Computed values

Compound; Case; Method; Remark; Result
Pd substituting for Ni at the NiSi(001)/Si(001) interface; 1.12×10¹⁴ per cm²; r2SCAN; "an idealized interface; this method failed its lab check"; "n-type SBH 0.66 eV; SBH for holes 0.12 eV"
Rh(111) on CaF₂(111); -; r2SCAN+rVV10 with HSE06 band edges; -; n-type barrier height 4.12 eV